First-principles data

We ran harmonic transition-state theory on RPBE//rev-vdW-DF2 on the reaction Mo(CH2CHCH2)Cp(CO)2* → Mo(cyclo[CCHCHCHCH])(CH2CHCH2)(CO)2* + H* on Mo(111) and found that its base-10 logarithm of the forward reaction rate constant in s⁻¹ at 200 °C is 10.6, its base-10 logarithm of the forward reaction rate constant in s⁻¹ at 300 °C is 11.3, its base-10 logarithm of the forward reaction rate constant in s⁻¹ at 400 °C is 11.8, its common logarithm of the rate constant of the back reaction in s⁻¹ per site, at 300 °C and unit coverages is -0.9 and its base-10 logarithm of the reactive sticking coefficient at 300 °C is 0.0.

We ran harmonic transition-state theory on rev-vdW-DF2 on the H-transfer step from adsorbed CH3CH to the Ir(211) surface, CH3CH* → CH2CH* + H* (remark: this method missed its lab check on barriers) and found that its base-10 logarithm of the forward reaction rate constant in s⁻¹ at 200 °C is 10.6, its base-10 logarithm of the forward reaction rate constant in s⁻¹ at 300 °C is 10.9, its base-10 logarithm of the forward reaction rate constant in s⁻¹ at 400 °C is 11.1 and its common logarithm of the rate constant of the back reaction in s⁻¹ per site, at 300 °C and unit coverages is 5.8.

When the reaction CH3CO* + O* → CH2CO* + OH* on Ru(0001) is calculated with harmonic transition-state theory on r2SCAN+rVV10//rev-vdW-DF2 (remark: the same calculation in rev-vdW-DF2 missed its lab check on barriers; the barrier may be too low, as DFT didn't follow the whole path), the log10 k_fwd (s⁻¹ per site, unit coverages) at 200 °C is -3.2, the log10 k_fwd (s⁻¹ per site, unit coverages) at 300 °C is -0.6, the log10 k_fwd (s⁻¹ per site, unit coverages) at 400 °C is 1.3 and the common logarithm of the rate constant of the back reaction in s⁻¹ per site, at 300 °C and unit coverages is 4.1.

When the Rh(211) surface reaction step Al(CH3)2(s) + RhCl(CO)2(s) → Al(CH3)2Cl(s) + Rh(CO)2(s), with (s) denoting an adsorbed surface species is calculated with harmonic transition-state theory on RPBE//rev-vdW-DF2 (remark: the barrier may be far too high, as the path may not begin at the reactant's lowest pose; only an estimate, as no saddle converged; further bonds break past the saddle), the log10 k_fwd (s⁻¹ per site, unit coverages) at 200 °C is 0.5, the log10 k_fwd (s⁻¹ per site, unit coverages) at 300 °C is 2.8, the log10 k_fwd (s⁻¹ per site, unit coverages) at 400 °C is 4.5 and the common logarithm of the rate constant of the back reaction in s⁻¹ per site, at 300 °C and unit coverages is -1.8.